DFT results

## Ru(cyclo[CCH2CH2CHCHCH2CH2CH])(ads) on ruthenium (0001)
RPBE//rev-vdW-DF2 results
remark: the same calculation in rev-vdW-DF2 missed its lab check
formation energy relative to Ru(s), CH4(g) and H2(g): 10.17 eV

## N occupying the oxygen site in underdense a-InGaZnO4 (ρ = 5.53 g cm⁻³), ½N2 and ½O2 reservoirs, electron chemical potential at the CBM, O site with Ga/Zn/In bonds of 1.86/1.96/2.11 Å in the defect-free cell
DD-PBE0 results
remark: a learned potential made the glass; not checked against measurements, and a related check on crystals missed; a single hole may be bound too weakly; one site in one model
charged-state formation energy (q = 0): 4.48 eV

## Mo(C6H6)(CO)2/Mo(110)
RPBE//rev-vdW-DF2 results
remark: the same calculation in rev-vdW-DF2 missed its lab check
formation energy relative to Mo(s), CH4(g), H2O(g) and H2(g): 8.95 eV